DFT results

compound & symmetry & functional & highest Γ-point phonon frequency of the simulation cell [1/cm] \\
\hline
YScO3 & R-3 & DFT (PBEsol) & 609.4 \\
BN (boron nitride) & Fm3̄m & DFT (PBE) & 850.1 \\